aqueous [Ag(C2H3N3)2]⁺, linear, singlet, ligand bound by 2 ring N, protonated at ring N ×2; ligand, in any protonation state: 1,2,4-triazole
functional: B3LYP-D4/C-PCM with no outer waters
N-H bond length of the most positive H: 1.021 Å
zero-point energy: 324.5 kJ/mol
coordination number of Ag: 2